Computed values

We ran B3LYP-D4/C-PCM on Si–N bond cleavage in the silicon nitride cluster model Si(NHSiH3)3-NH2 by F⁻ with NH4⁺ in aqueous solution (3 additional explicit water molecules, 1 M preassociated etchant, associative pathway) (remark: this method missed its lab check; ωB97M-V's Si-N barriers are far below those from measured etch rates) and found that its Gibbs free energy increase at 25 °C between the two points that define the ωB97M-V barrier is 61.3 kJ mol⁻¹.

When off-center C on the Re site in Al1 Re2 [I4/mmm] is calculated with r²SCAN (remark: not checked against measurements), the ΔEf relative to the most stable C site (Re-rich limit set by E_f = 0 for a native defect) is 1.62 eV, the ΔEf relative to the most stable C site (Al-rich limit set by E_f = 0 for a native defect) is 0.71 eV and the E_f − E_f,min for C sites at mid-range chemical potentials is 1.17 eV.

When CaPd2Si2 [I4/mmm] (r2SCAN structure) is calculated with r²SCAN + Boltzmann transport with a constant relaxation time (remark: this method missed its lab check on Hall coefficients for a constant mean free path; a component's sign depends on the scattering that is assumed), the 295 K ordinary Hall coeff. (low field, B along a, − for electrons, + for holes) is 1.13 ×10⁻¹⁰ m³/C, the weak-field ordinary Hall constant at 295 K for a c-axis field (positive if hole-like) is -0.320 ×10⁻¹⁰ m³/C and the directionally averaged low-field Hall coefficient R0 at T = 295 K is 0.649 ×10⁻¹⁰ m³/C.

We ran r²SCAN with HSE06 band edges on a La(Pb) center in O6 Pb2 Ti1 Zr1 [R3m] (at the 3a Wyckoff position with 9 O nearest neighbours, average distance 2.77 Å) (remark: a further charge may be stable; this method missed its lab check) and found that its highest stable charge state is 1 e and its lowest thermodynamically stable charge state is 0.00 e.

We ran r²SCAN+rVV10//rev-vdW-DF2 on the reaction Ni(EtCp)2* → Ni(cyclo[C(CHCH3)CHCHCHCH])(EtCp)* + H* on Al/Ni-terminated NiAl(110) (remark: the same calculation in rev-vdW-DF2 missed its lab check) and found that its Ea from the adsorbed reactant is 1.11 eV and its transition-state energy relative to the gas-phase reactant is 0.09 eV.

When the band of the rock of CH3 bonded to C (the 2nd highest in wavenumber of 3 such; 3 modes per cell) at the reacting site before the step O-H* + O-Hf(NEtMe)3* → (O)2Hf(NEtMe)2* + HNEtMe (earlier: Hf(NEtMe)4 binds at O-H and loses NEtMe as HNEtMe) on amorphous SiO2 with a surface OH density of 4.1 nm⁻² (1.5 nm² per periodic cell) is calculated with r²SCAN+rVV10 (remark: such values missed their lab check in r2SCAN+rVV10; one small patch, and a learned potential made the glass), the intensity-weighted band centre (harmonic) is 892 cm⁻¹ and the harmonic frequency with H replaced by D is 731 cm⁻¹.

When the reaction O-H* + PH3 → O-PH2* + H2 on a-Al2O3 (7.2 OH/nm²) (cell footprint 1.11 nm², gas pressure set to 10 Pa) is calculated with transition-state theory on ωB97M-V//r²SCAN+rVV10 (remark: r2SCAN+rVV10 missed its lab check on sticking probabilities; one patch of a glass that a learned potential made; other bonds change too; the slab has a lower form), the log10(k_−1/s⁻¹) for the reverse step at 250 °C is -10.9 and the log10 of the reactive sticking probability at 250 °C is -23.4.

We ran RPBE//rev-vdW-DF2 on scission of C2H5* into C2H4* and H* on the (011) face of PtSi terminated by Si (axes b < a < c) and found that its Ea from the adsorbed reactant is 1.55 eV.

When the (H(i)–Si(Ga)) defect complex in Ga1 P1 (global-minimum configuration found for each charge state) is calculated with HSE (remark: not checked against measurements), the defect relaxation volume for q = 0 is -2.3 Å^3, the slope of the defect formation energy versus biaxial strain in the (001) plane (tensile positive) for charge state 0 is 15 meV/%, the rate of change of the formation energy with uniaxial-stress tensile strain along [110], q = 0, lowest value over orientations is -1 meV/% and the maximum ∂E_form/∂ε over orientations, uniaxial tension along [110] with lateral relaxation, charge state 0 is 16 meV/%.

When the etch step *ReCl3 + *Cl → ReCl4(g) (the Re is an adatom, and takes Cl from the terrace) on Re(0001) whose terrace holds 1.0 Cl atoms per nm² (1.05 nm² slab cell) is calculated with RPBE//r²SCAN+rVV10 (remark: not checked against measurements; a higher saddle may lie on the way), the kinetic barrier is 0.76 eV and the backward barrier from the adsorbed product state is 0.08 eV.

We ran HSE06 ΔSCF on an Al atom (bonded to 5 O at 1.79 to 1.91 Å; 5.3 Å into the amorphous Al2O3 from the interface) in a stack of Al2O3 on InAs(001) with In termination (remark: atoms' shifts narrowly missed their lab check; one small model of the interface; the frozen core made Al's shifts 12% off in test molecules) and found that its Al 2p chemical shift from the average binding energy in the bulk-like region of the amorphous Al2O3 is 0.08 eV.

When initially bare Si(111), with adatoms and rest atoms (2×2), after adsorbing 15.6 H per nm² (1.53 nm² cell) is calculated with HSE06//r²SCAN+rVV10 (remark: a rebuilt layer, which a real surface needn't reach; r2SCAN+rVV10 missed its lab check on level shifts), the slab VBM vs. vacuum is -5.24 eV and the CBM of the slab vs. vacuum is -3.51 eV.

We ran HSE06 on r²SCAN geometries on a Ga atom (bonded to 4 O and 1 H; to 5 O without the defect; 1.79 Å from the defect) at interstitial H (charge -1; as H on metal; nearest metals Zn at 1.6 Å, Ga at 1.8 Å, In at 3.1 Å, Ga at 3.2 Å and Ga at 3.2 Å) in amorphous In-Ga-Zn-O (In:Ga:Zn = 1:2:1) (remark: such values missed their lab check; a learned potential made the glass; usually not the lowest form at this charge) and found that its ⁷¹Ga NMR quadrupolar coupling parameter C_Q is -20.1 MHz.

We ran GGA-PBEsol on the band of the C-H stretch of CH2 bonded to C and N (the higher in wavenumber of 2 such; one mode per cell) at the reacting site after the step Ge-H* + Hf(NEtMe)4 → Ge-Hf(NEtMe)3* + HNEtMe on hydrogen-terminated germanium (100)-(2×1) with one hydrogen atom at each end of every dimer (1.3 nm² per periodic cell) (remark: not checked against measurements; the product may have lower forms) and found that its IR intensity per cell with the field normal to the surface is 0.0 km/mol.

We ran transition-state theory on rev-vdW-DF2//r²SCAN+rVV10 on the reaction O-H* + Ru(EtCp)2 → O-Ru(EtCp)* + EtCpH (Ru(EtCp)2 = bis(ethylcyclopentadienyl)ruthenium) at a full inhibitor layer of butylphosphonic acid (bound by BuPO3H2 + OH* → PC4H10O3* + H2O; 1.4 per nm²) on W native oxide, modeled as a-WO3 with 4.1 OH/nm² (cell footprint 1.46 nm², gas pressure set to 10 Pa) (remark: not checked against measurements; an upper limit; assumes that the by-product leaves freely; from a constrained structure, not a true saddle; its electronic state is in doubt; one patch of a glass that a learned potential made; the final products' energy is unknown; with estimated vibrations) and found that its log10 of the net turnover frequency in s⁻¹ at 150 °C, neglecting competing reactions is -7.7, its log10 of the net turnover frequency in s⁻¹ at 250 °C, neglecting competing reactions is -6.5 and its log10 of the net turnover frequency in s⁻¹ at 350 °C, neglecting competing reactions is -5.7.

When an In atom (bonded to 6 O; 3.12 Å from the defect) at interstitial H (charge +1; as a hydroxyl; nearest metals Ga at 2.5 Å, Ga at 2.5 Å, In at 2.7 Å, In at 2.7 Å and In at 3.0 Å) in amorphous InGaZnO4 quenched at 3 K/ps is calculated with LAK on r²SCAN geometries (remark: such values missed their lab check, which had only other elements; a learned potential made the glass), the QCC C_Q for In-115 is 279 MHz.

When a suspended 6-cation-layer-thick TiO2 membrane cut parallel to the (001) plane of anatase (I41/amd) (cell: 2×2, cell area: 57 Å², H2O uptake: 8 per face per cell) is calculated with r²SCAN+rVV10 (remark: not checked against measurements; some molecules are loosely bound and turn easily; sensitive to the arrangement of H; the k-mesh can miss a band edge), the ionisation energy (mean of both faces) is 6.28 eV, the electron affinity χ (two-surface average) is 3.82 eV and the calculated bandgap (counting any surface states) is 2.45 eV.

We ran ωB97M-V//ωB97X-D3(BJ) on the gas-phase dissociation V(NMe2)2⁺ → V(NMe2)⁺ + NMe2 (remark: not checked against measurements) and found that its reaction energy for dissociation at 0 K is 3.15 eV.

When H loss from adsorbed CH3C(C)CH2 to give CH2C(C)CH2* and H* on β-Mo2N(001) with Mo/N termination is calculated with RPBE//rev-vdW-DF2 (remark: not checked against measurements), the reaction energy at infinite separation of the adsorbed species is -0.38 eV.

When gaseous MoCpMe(CO) (name: carbonyl(cyclopentadienyl)(methyl)molybdenum) is calculated with ωB97X-D3(BJ) (remark: a ground state's spin is unsure), the zero-point energy EZP is 3.448 eV.

When polar orthorhombic (Pca21) HfO2 with Mg on 3.12% of the cation sites and compensating vacancies on 1.56% of the O sites ((001) thin film, in-plane biaxial strain +1%, one Hf31MgO63 quasirandom supercell, homogeneous ferroelectric switching with the path passing through the tetragonal polymorph) is calculated with r²SCAN (remark: not checked against measurements; the tetragonal structure is distorted), the ferroelectric switching barrier is 65.9 meV per formula unit, the E_reversed − E_initial (dopants fixed in place) is 8.9 meV per formula unit and the Ps = ΔP/2 along the c axis is 44.9 μC/cm2.

We ran r²SCAN+rVV10 on SiF4(ads) on Si0.5Ge0.5(100)-(2×1)-Cl, with two Cl per dimer, one on each atom (coverage 0.82 × 10¹⁴ cm⁻², molecular state) (remark: not checked against measurements; one random arrangement of the alloy) and found that its binding energy to the surface (negative if bound) is -0.19 eV.

We ran r²SCAN+rVV10 on C2/m β-Ga2O3 as a free-standing (100) film of 6 cation layers (Miller indices referred to a 12.2 × 3.0 × 5.8 Å cell, 2×1 surface cell, 2 NH3 adsorbed per 35 Å² cell on each surface) (remark: not checked against measurements) and found that its average bond distance in metal layer 1 counting inward from the surface (mean of top and bottom) is 1.937 Å, its average bond distance in metal layer 2 counting inward from the surface (mean of top and bottom) is 1.929 Å and its average bond distance in metal layer 3 counting inward from the surface (mean of top and bottom) is 1.930 Å.

When the reaction O-H* + MoO2Cl2 → O-MoO2Cl* + HCl (first ligand exchange) on a-HfO2 with 6.7 OH/nm² (in-plane supercell area 1.19 nm²) is calculated with rev-vdW-DF2//r²SCAN+rVV10 (remark: not checked against measurements; one patch of a glass that a learned potential made; other bonds change too), the energy of the separated products relative to the separated reactants is -0.42 eV, the pre-desorption reaction energy, from separated reactants to adsorbed products is -0.95 eV and the energy of desorption of the gaseous product is 0.52 eV.